Simulation summary

zinc-blende magnesium telluride, +2.4% biaxial strain in the (001) plane
functional: HSE
calculated band gap: 3.08 eV
measured: unstrained MgTe (zincblende, F-43m): band gap 3.4 eV (direct, low temperature)

SrCaZn4Bi4 in C2/m, No. 12
functional: HSE
calculated band gap: 0.00 eV